Task: estimate the r2SCAN with HSE06's shift result for amorphous germanium-antimony-sulfur (27 at.% Ge, 38 at.% Sb and 35 at.% S) (remark: a learned potential made the glass; this method failed a lab check: Tauc gap, between like materials).
Answer: computed Tauc gap 0.526 eV

Q: What does r2SCAN with HSE06's shift give for amorphous Sb45Se55 (remark: a learned potential made the glass; this method failed a lab check: Tauc gap, between like materials)?
A: The computed Tauc gap is 1.121 eV.

Task: estimate the r2SCAN with HSE06's shift result for amorphous As33Ge32Se35 (remark: a learned potential made the glass; this method failed a lab check: Tauc gap, between like materials).
Answer: computed Tauc gap 0.935 eV

Q: What does r2SCAN with HSE06's shift give for amorphous germanium-silicon-tellurium (42 at.% Ge, 22 at.% Si and 36 at.% Te) (remark: a learned potential made the glass; this method failed a lab check: Tauc gap, between like materials)?
A: The computed Tauc gap is 0.629 eV.

Task: estimate the r2SCAN with HSE06's shift result for a-La-Al-Nb-O (cation ratio La:Al:Nb = 55:25:20) (remark: a learned potential made the glass).
Answer: computed Tauc gap 4.797 eV and refractive index at 633 nm 2.003

Task: estimate the r2SCAN with HSE06's shift result for a-(Al0.77Y0.23)2O3 (remark: a learned potential made the glass).
Answer: computed Tauc gap 5.771 eV and refractive index at 633 nm 1.739

Q: What does r2SCAN with HSE06's shift give for a-La-Ti-Al-O (cation ratio La:Ti:Al = 36:35:29) (remark: a learned potential made the glass)?
A: The computed Tauc gap is 4.560 eV and the refractive index at 633 nm is 2.042.

Q: What does r2SCAN with HSE06's shift give for a-(Hf0.88Si0.12)O2 (remark: a learned potential made the glass)?
A: The computed Tauc gap is 5.593 eV and the refractive index at 633 nm is 2.027.